{"compound": "H-Si(110) surface with each top Si atom singly terminated", "system": "etch step (*Si)(*SiH)2SiCl + HCl(g) → (*Si)(*SiH)SiCl2 + *SiH2 (HCl breaking the Si-Si chain bond), 1.25 nm² cell", "method": "HSE06-D3(BJ)//r2SCAN+rVV10", "remark": "its k-points omit Γ, so the gap may be too wide", "calculated gap of the thin slab with its surface states (before the step) [eV]": 2.51, "highest occupied level of the slab (before the step, relative to vacuum) [eV]": -5.71, "lowest unoccupied level of the slab (before the step, relative to vacuum) [eV]": -3.20, "calculated gap of the thin slab with its surface states (at the transition state) [eV]": 2.40, "calculated gap of the thin slab with its surface states (with the products adsorbed) [eV]": 2.47}
{"compound": "otherwise clean Si(001)-2×1, with its top layer of Ge", "system": "reaction AsH* → As* + H* (decomposition of an adsorbed fragment; the group's H moves to a surface Ge atom that is two bonds from its site) bridging the two atoms of one dimer (Ge and Ge), 2.36 nm² cell", "method": "HSE06-D3(BJ)//r2SCAN+rVV10", "remark": "its k-points omit Γ, so the gap may be too wide", "calculated gap of the thin slab with its surface states (before the step) [eV]": 0.99, "highest occupied level of the slab (before the step, relative to vacuum) [eV]": -5.18, "lowest unoccupied level of the slab (before the step, relative to vacuum) [eV]": -4.19, "calculated gap of the thin slab with its surface states (at the transition state) [eV]": 0.71, "calculated gap of the thin slab with its surface states (with the products adsorbed) [eV]": 1.00}
{"compound": "(101) face of α-cristobalite (SiO2) bearing 4.9 single silanols (≡Si–OH) per square nanometre", "system": "reaction O-SiH2(NEt2)* + NH2 → O-SiH2(NEtCHMe)* + NH3 (hydrogen abstraction by a radical; following O-H* + SiH2(NEt2)2 → O-SiH2(NEt2)* + HNEt2; the grafted Si is bonded to one O of the surface), 1.63 nm² cell", "method": "HSE06-D3(BJ)//r2SCAN+rVV10", "calculated gap of the thin slab with its surface states (before the step) [eV]": 6.03, "highest occupied level of the slab (before the step, relative to vacuum) [eV]": -6.90, "lowest unoccupied level of the slab (before the step, relative to vacuum) [eV]": -0.88, "calculated gap of the thin slab with its surface states (at the transition state) [eV]": 2.97, "calculated gap of the thin slab with its surface states (after the step, with any gaseous product gone) [eV]": 3.09, "highest occupied level of the slab (after the step, with any gaseous product gone, relative to vacuum) [eV]": -4.29}
{"compound": "bare wz-ZnO(10-10) slab", "system": "etch step CHF3(g) → CHF2 (on 1 O) + F (on 2 Zn) (CHF3 breaking its C-F bond), 1.34 nm² cell", "method": "HSE06-D3(BJ)//r2SCAN+rVV10", "calculated gap of the thin slab with its surface states (before the step) [eV]": 2.51, "highest occupied level of the slab (before the step, relative to vacuum) [eV]": -6.72, "lowest unoccupied level of the slab (before the step, relative to vacuum) [eV]": -4.21, "calculated gap of the thin slab with its surface states (at the transition state) [eV]": 2.51, "calculated gap of the thin slab with its surface states (with the products adsorbed) [eV]": 2.47}
{"compound": "surface-chlorinated α-Al2O3(0001) with terminal Cl and bridging OH coverages of 5.1 and 5.1 nm⁻², respectively", "system": "etch step *AlCl + *O + HF(g) + HF(g) → *AlCl-F + *O-H + HF(g) (HF splitting its H-F bond over AlCl and O, with a second HF as the proton's relay), 1.37 nm² cell", "method": "HSE06-D3(BJ)//r2SCAN+rVV10", "remark": "the saddle covers only a later part of the step", "calculated gap of the thin slab with its surface states (at the transition state) [eV]": 6.57}
{"compound": "β-Si3N4(0001) (NH2: 6.0 nm⁻², NH: 6.0 nm⁻²)", "system": "etch step (*N)2(*NH)Ge(NH2) + HF(g) → (*N)2(*NH)GeF + NH3(g) (HF replacing NH2; Ge in place of the reacting Si atom), 1.50 nm² cell", "method": "HSE06-D3(BJ)//r2SCAN+rVV10", "calculated gap of the thin slab with its surface states (before the step) [eV]": 4.15, "highest occupied level of the slab (before the step, relative to vacuum) [eV]": -4.89, "lowest unoccupied level of the slab (before the step, relative to vacuum) [eV]": -0.75, "calculated gap of the thin slab with its surface states (after the step, with any gaseous product gone) [eV]": 4.39, "highest occupied level of the slab (after the step, with any gaseous product gone, relative to vacuum) [eV]": -5.09, "lowest unoccupied level of the slab (after the step, with any gaseous product gone, relative to vacuum) [eV]": -0.70}
{"compound": "bare Ge(100) slab with p(2×2) dimer buckling", "system": "etch step COF2(g) → COF (on 1 Ge) + F (on 1 Ge) (COF2 breaking its C-F bond), 1.28 nm² cell", "method": "r2SCAN+rVV10", "remark": "its k-points omit Γ, so the gap may be too wide", "calculated gap of the thin slab with its surface states (before the step) [eV]": 0.41, "calculated gap of the thin slab with its surface states (at the transition state) [eV]": 0.67, "calculated gap of the thin slab with its surface states (with the products adsorbed) [eV]": 0.58}
{"compound": "clean a-InGaZnO4 slab", "system": "reaction AlCl3 → AlCl2* + Cl* (dissociative adsorption), 1.16 nm² cell", "method": "HSE06-D3(BJ)//r2SCAN+rVV10", "remark": "one patch of a glass that a learned potential made", "calculated gap of the thin slab with its surface states (before the step) [eV]": 2.99, "highest occupied level of the slab (before the step, relative to vacuum) [eV]": -8.03, "lowest unoccupied level of the slab (before the step, relative to vacuum) [eV]": -5.04, "calculated gap of the thin slab with its surface states (at the transition state) [eV]": 3.05, "calculated gap of the thin slab with its surface states (with the products adsorbed) [eV]": 2.85}
{"compound": "pristine InP(110)", "system": "reaction Al(CH3)3(g) → Al(CH3)2* + CH3* (dissociative adsorption; Al(CH3)2 goes to the P atom and CH3 to the In atom) at two bonded surface atoms (bare In and bare P), 1.47 nm² cell", "method": "r2SCAN+rVV10", "remark": "its k-points omit Γ, so the gap may be too wide", "calculated gap of the thin slab with its surface states (before the step) [eV]": 1.96, "calculated gap of the thin slab with its surface states (at the transition state) [eV]": 2.00, "calculated gap of the thin slab with its surface states (with the products adsorbed) [eV]": 2.02}
{"compound": "clean Si(001)-2×1, strained by −1.5% in its plane", "system": "neutral C atom on Si's site, 2.29 nm² cell", "method": "HSE06-D3(BJ)//r2SCAN+rVV10", "remark": "its k-points omit Γ, so the gap may be too wide", "calculated gap of the thin slab with its surface states (with C in the third atomic layer (between the dimer rows)) [eV]": 0.97, "highest occupied level of the slab (with C in the third atomic layer (between the dimer rows), relative to vacuum) [eV]": -5.45, "lowest unoccupied level of the slab (with C in the third atomic layer (between the dimer rows), relative to vacuum) [eV]": -4.48, "calculated gap of the thin slab with its surface states (with C in the third atomic layer (under a dimer row)) [eV]": 1.02, "highest occupied level of the slab (with C in the third atomic layer (under a dimer row), relative to vacuum) [eV]": -5.49, "lowest unoccupied level of the slab (with C in the third atomic layer (under a dimer row), relative to vacuum) [eV]": -4.47}
{"compound": "OH-terminated amorphous Ta2O5 (4.7 OH nm⁻²)", "system": "etch step *Ta + *OH + HF(g) → *Ta-F + H2O(g) (HF turning OH into H2O), at a site with one Ta that starts bonded to O at 1.88, O at 1.93, O at 1.98, O at 2.01, O at 2.02 and O at 2.14 Å, 1.27 nm² cell", "method": "HSE06-D3(BJ)//r2SCAN+rVV10", "remark": "one patch of a glass that a learned potential made; the saddle covers only a later part of the step; the surface is metastable, as it has a lower form", "calculated gap of the thin slab with its surface states (at the transition state) [eV]": 4.78}
{"compound": "bare (10-10)-oriented AlN substrate", "system": "etch step SOCl2(g) → Cl (on 1 Al) + SOCl (on 1 Al and 1 N) (SOCl2 breaking its S-Cl bond), 0.93 nm² cell", "method": "HSE06-D3(BJ)//r2SCAN+rVV10", "calculated gap of the thin slab with its surface states (before the step) [eV]": 3.89, "highest occupied level of the slab (before the step, relative to vacuum) [eV]": -6.34, "lowest unoccupied level of the slab (before the step, relative to vacuum) [eV]": -2.45, "calculated gap of the thin slab with its surface states (with the products adsorbed) [eV]": 3.88}
{"compound": "bare (100)-oriented MgO substrate", "system": "etch step COF2(g) → COF (on 1 Mg and 1 O) + F (on 2 Mg) (COF2 breaking its C-F bond), 1.41 nm² cell", "method": "HSE06-D3(BJ)//r2SCAN+rVV10", "remark": "the saddle covers only a later part of the step; the saddle may be that of another motion", "calculated gap of the thin slab with its surface states (at the transition state) [eV]": 4.77}
{"compound": "fluorinated bixbyite Y2O3(111) surface with 3.1 bridging F/nm²", "system": "etch step HF(g) → F (on 3 Y) + H (on 1 O) (HF splitting its H-F bond, starting over Y and O), 1.94 nm² cell", "method": "HSE06-D3(BJ)//r2SCAN+rVV10", "calculated gap of the thin slab with its surface states (before the step) [eV]": 5.15, "highest occupied level of the slab (before the step, relative to vacuum) [eV]": -6.79, "lowest unoccupied level of the slab (before the step, relative to vacuum) [eV]": -1.63, "calculated gap of the thin slab with its surface states (with the products adsorbed) [eV]": 5.19}
{"compound": "H-Si(110) surface", "system": "neutral Sb atom on Si's site, 1.25 nm² cell", "method": "r2SCAN+rVV10", "remark": "its k-points omit Γ, so the gap may be too wide", "calculated gap of the thin slab with its surface states (with Sb in the top atomic layer) [eV]": 0.06, "calculated gap of the thin slab with its surface states (with Sb in the second atomic layer) [eV]": 0.06, "calculated gap of the thin slab with its surface states (with Sb in the third atomic layer) [eV]": 0.06, "calculated gap of the thin slab with its surface states (with Sb in the fourth atomic layer) [eV]": 0.06, "calculated gap of the thin slab with its surface states (with Sb in the sixth atomic layer) [eV]": 0.06, "calculated gap of the thin slab with its surface states (with Sb in the top atomic layer, without that site's H) [eV]": 1.49}